Simulation summary

crystal & space group & system & method & result \\
\hline
HfPdAu2 & Pmmn & - & r²SCAN & electronic density of states near the Fermi level (within about 0.2 eV) 0.368 states/eV per atom \\
ordered GaTe₀.₂₅S₀.₇₅ & Cm & selenium substituting for sulfur (site 1 of 3), 1 of 12 replaced & r²SCAN+D3(BJ) & lattice parameter along the a axis 16.32 Å; lattice parameter b 3.736 Å; c lattice constant 6.421 Å; ⟨dNN⟩ (dopant site, 3-fold coordination) 2.477 Å; lattice volume change on a per-atom basis 0.737 % \\
(100)-oriented NiPt₂Si₃Ti₃ surface & Imm2 & 8.1 Å thick & HISS & calculated electronic band gap 0.34 eV \\
CuC₄NH₃I & P1̄ & - & MACE-MPA-0+D3(BJ) (machine-learned potential) & atomic volume 13.5 Å³/atom \\
Zr3SSe4Te & P3m1 & neutral Te vacancy, 36-atom cell & GFN1-xTB (tight binding) & electronic density of states near the Fermi level (within about 0.4 eV) 1.430 states/eV per atom \\
Hf₂PtSi₃ & Fmmm & - & optPBE-vdW & ΔHf -0.59 eV/atom \\
Mo2SSe2Te & C2/m & - & DFT-LDA & calculated electronic band gap 0.56 eV \\
(010)-oriented MnNi₅ surface & Cmmm & 20.9 Å thick & GGA-PBEsol & total magnetic moment per atom 0.96 Bohr magnetons per atom \\